- diamond-cubic Ge, Ti at an interstitial site (Ti_i), at the measured lattice, charge +1, spin 3/2, about Td symmetry, nucleus: Ge with 4 Ge at 2.45 Å, 8.49 Å from the atom with the most spin, mean of 12 alike: HSE06 (remark: the isotropic part lacks core polarization) ⁷³Ge A-tensor principal component with the smallest absolute value -0.49 MHz, germanium-73 hyperfine tensor eigenvalue with the middle absolute value -0.51 MHz, principal component of A(⁷³Ge) with the largest absolute value -0.52 MHz